First-principles data

r2SCAN meta-GGA run on Sb-for-Zr substitution in amorphous Zr₄₁Si₁₁N₄₈, unweighted average over sites (remark: a learned potential made the glass) finished: Bader charge of Sb = 0.77 e, Bader volume of Sb = 22.7 Å³, magnetic moment of Sb = 0 μB, distance from Sb to its nearest atom = 2.12 Å
r2SCAN meta-GGA run on added Sb atom in a-W₃₉Si₂₃N₃₈, optimized from starting points in the largest free-volume pockets, avg. over sites (remark: a learned potential made the glass) finished: Bader charge of Sb (at rest) = 0.57 e, Bader volume of Sb (at rest) = 21.1 Å³, magnetic moment of Sb (at rest) = 0 μB, distance from Sb to its nearest atom (at rest) = 2.26 Å